Simulation summary

With r²SCAN+rVV10, we obtain for Cu4IBr3 in P-43m, #215 a net magnetic moment of 0.00 μB per atom.

With a test of r²SCAN's magnetic order (no splitting calculated), we obtain for Y2CoRuO6 in P21/c, #14 a mean altermagnetic splitting in HSE06 of 0.000 eV.